DFT results

ωB97M-V//r2SCAN+rVV10 run on amorphous SiO2 with 4.1×10¹⁴ OH/cm², MoO2Cl2 adsorbed on a full inhibitor layer of HCOOH (bound by HCOOH + OH* → CHO2* + H2O; 4.1 per nm²), less one molecule per cell,, slab cell with a surface area of 1.45 nm² (remark: not checked against measurements; one patch of a glass that a learned potential made; the slab has a lower form) finished: molecular adsorption energy (negative if bound) = -1.06 eV
r2SCAN+rVV10 run on bare TiN(100), MoCl5 adsorbed on a full inhibitor layer of acetic acid (bound by AcOH → C2H3O2* + ½ H2; 5.6 per nm²), less one molecule per cell,, 1.78 nm² cell (remark: not checked against measurements) finished: molecular adsorption energy (negative if bound) = -3.75 eV
r2SCAN+rVV10 run on bare Ru(10-10), MoO2Cl2 adsorbed, 0.92 nm² cell (remark: r2SCAN+rVV10's magnetism here may be an artefact) finished: molecular adsorption energy (negative if bound) = -4.79 eV
rev-vdW-DF2//r2SCAN+rVV10 run on clean W(110), TaCl5 adsorbed, slab cell with a surface area of 1.13 nm² (remark: this method missed its lab check on desorption) finished: molecular adsorption energy (negative if bound) = -4.07 eV
optB88-vdW//r2SCAN+rVV10 run on a-Si3N4 surface bearing 4.3 NH2 groups and 4.3 NH groups per nm², WCl5 adsorbed on a full inhibitor layer of acetic acid (bound by AcOH + NH2* → C2H3O2* + NH3; 4.3 per nm²), less one molecule per cell,, slab cell with a surface area of 1.16 nm² (remark: not checked against measurements; one patch of a glass that a learned potential made; the slab has a lower form) finished: molecular adsorption energy (negative if bound) = -1.33 eV
HSE06-D3(BJ)//r2SCAN+rVV10 run on amorphous Al2O3 with 7.2 OH per nm², isopropoxodimethylaluminium adsorbed on a full inhibitor layer of (dimethylamino)trimethylsilane (bound by SiMe3(NMe2) + H* → SiC3H9* + C2H7N; 2.7 per nm²), less one molecule per cell,, 1.11 nm² cell (remark: not checked against measurements; one patch of a glass that a learned potential made; the slab has a lower form) finished: molecular adsorption energy (negative if bound) = -2.41 eV